Zn2Ga3 (P-3m1) / r²SCAN / width of hyperbolic range 0.00 eV / mean interband ε2 from 800 to 2500 nm 56
hexagonal YAu4Sn (P6/mmm) / r²SCAN / volume 20.7 Å³/atom
hexagonal Ca3Mg2Ag3 (P63/mcm) / r²SCAN / states at the Fermi level per eV per atom of its element (Ca 3d) 0.64 / states at the Fermi level per eV per atom of its element (Ag 4d) 0.028
Ba2Pd6GaP (R-3m) / r²SCAN / shear modulus 25.2 GPa / Young's modulus 69.3 GPa / Poisson ratio 0.37 / density 7.97 g/cm³ / hydrostatic bulk modulus 92.1 GPa / universal anisotropy index 0.67
Cs2Ag2CaBr6 (C2/m) / r2SCAN+rVV10 / electron density of states mass 0.40 m_e / effective density of conduction states at 300 K 6.3e+18 per cm³ / distance to the next conduction band 1.29 eV / hole mass 1.3 m_e / hole density of states mass 1.8 m_e / effective density of valence states at 300 K 5.8e+19 per cm³
Ca2CoRh2Ir2B4 (Fmmm) / r²SCAN / unscreened plasma energy of free electrons 3.21 eV / least unscreened plasma energy over polarisations 2.44 eV / lowest plasmon 14.02 eV / sunlight absorbed by an opaque piece 50 % / daylight through a 10 nm film 25 % / width of hyperbolic range 0.00 eV
monoclinic Ba4GeBr4 (C2/m) / r2SCAN+rVV10 / hole mass (along b) 0.63 m_e / hole mass (at 25° from [101]) 5.5 m_e
monoclinic KAmSiSe4 (P21) / r2SCAN+rVV10 / electrons per atom (filled shells, K 3p) 6.0 / band centre from the valence band top (filled shells, K 3p) -13.59 eV / electrons per atom (filled shells, Am 6d) 1.9 / electrons per atom (filled shells, Am 5f) 6.4 / band centre from the valence band top (filled shells, Am 5f) -0.85 eV / electrons per atom (filled shells, Si 3p) 2.3
rhombohedral Rb2Zn3ScF12 (R-3m) / r²SCAN / formation energy -2.95 eV/atom
monoclinic CrSbI6 (C2) / r2SCAN+U+rVV10 / other spins edge below the valence band top 0.12 eV / other spins edge above the conduction band bottom 1.59 eV
tetragonal Cr2Ni9Zn (P4/mmm) / r²SCAN / calculated band gap 0.00 eV
cubic Ra2CaPoO6 (Fm-3m) / r²SCAN / field gradient Vzz (Ra) 0.00 ×10²¹ V/m² / field gradient Vzz (Ca) 0.00 ×10²¹ V/m² / field gradient Vzz (Po) 0.00 ×10²¹ V/m² / field gradient Vzz (O) 10.8 ×10²¹ V/m² / field gradient's asymmetry (O) 0.00 / quadrupole coupling size (O) 6.68 MHz
cubic LiCa2CuH6 (Fm-3m) / r²SCAN / field gradient Vzz (Li) 0.00 ×10²¹ V/m² / field gradient Vzz (Ca) 0.00 ×10²¹ V/m² / field gradient Vzz (Cu) 0.00 ×10²¹ V/m² / field gradient Vzz (H) 0.37 ×10²¹ V/m² / field gradient's asymmetry (H) 0.00 / quadrupole coupling size (H) 0.025 MHz
Ba4Ta2WO12 (R3m) / r²SCAN / field gradient Vzz (W) 14.7 ×10²¹ V/m² / field gradient's asymmetry (W) 0.00
orthorhombic InGa7Sn2 (Cmmm) / r²SCAN / volume 22.5 Å³/atom
orthorhombic BaCa3Rh (Pmma) / r²SCAN / formation energy -0.23 eV/atom